Computed values

- AlGa5P2As4 in R3, pressurized to 4 GPa: DFT-PBEsol calculated bandgap 1.01 eV